[PBEsol] Bi₂GaInO₆ in P6̄m2: formation energy = -1.5 eV per atom
[PBE] Al₄As₂NSb in Pm: formation energy = -0.4 eV per atom
[r2SCAN] CoPdSe₂Te₂ in P2/m (remark: doubtful: it includes the strain energy of another functional's geometry): formation energy = -0.3 eV per atom
[PET-OMat-S (machine-learned potential)] Co4PtNi2Al in R-3m: formation energy = 0.0 eV per atom